hybrid DFT (HSE06) predicts that oxygen on the nitrogen site adjacent to carbon on the nitrogen site in AlN (charge -1, spin 1/2, about Cs symmetry, nucleus: Al with 4 N at 1.89 to 1.93 Å, 2.94 Å from the atom with the most spin) (remark: this charge is never the stable one; the isotropic part lacks core polarization) has an isotropic ²⁷Al hyperfine coupling a of -9.86 MHz and an axial ²⁷Al hyperfine coupling b (A∥ = a + 2b) of 3.16 MHz.
DD-PBE0 on HSE06 geometries gives an oxygen vacancy adjacent to calcium on the aluminum site in alpha-Al$_2$O$_3$ [R$\bar{3}$c] (charge 0, spin 1/2, about C1 symmetry, nucleus: Al with 5 O at 1.83 to 1.96 Å, with the most spin) (remark: the isotropic part lacks core polarization) an isotropic ²⁷Al hyperfine coupling a of 240 MHz and an axial ²⁷Al hyperfine coupling b (A∥ = a + 2b) of 19.1 MHz.